Calculated properties

Al2YLaO6 (space group P4/mmm), uniaxially strained by -0.8% along [001] / PBE0@PBE / calculated E_gap 5.52 eV
GaScYN3 (space group P3m1), uniaxially strained by +1% along [11-20] / DFT (PBEsol) (remark: doubtful) / me* 0.34 mₑ
VTaK2O6 (space group P4/mmm) / DFT (PBE) / E_form -2.35 eV/atom
NiPdPtFe (space group Pmmm) / DFT (PBE) / E_form -0.14 eV/atom